Simulation summary

Q: What does DFT-r2SCAN give for tetragonal ZnCdTe2 [P-4m2] (2/2 superlattice)?
A: The density is 5.654 g/cm³, the mean NN distance is 2.725 Å, the unit-cell edge length a is 4.463 Å, the c is 12.77 Å, the average bond length from Cd to its 4 closest atoms is 2.819 Å and the average bond length from Zn to its 4 closest atoms is 2.672 Å.

Q: What does r2SCAN+D3(BJ)-ATM give for orthorhombic KNbO3 (+2.25% [001]/[100] shear strain)?
A: The calculated VBM–CBM gap is 2.55 eV.

Q: What does DFT (LDA) give for monoclinic ZrGe3S2Se6 [Pm]?
A: The volume is 21.7 Å^3/atom.

Task: estimate the PBEsol+D3(BJ) result for infinite-layer CaCuO2 (uniaxial strain ε = +1% along [100]).
Answer: mean density of states in a window of roughly ±0.2 eV centred on E_F 0.178 states/eV per atom and Fermi-surface average of v_F 6.639 10⁵ m/s